Calculated properties

monoclinic CaY4S4 (#12) | r2SCAN meta-GGA | number of 4d electrons per yttrium atom in filled states 2.1 | number of 3p electrons per sulfur atom in filled states 4.8 | occupied S 3p band centre relative to EF -5.19 eV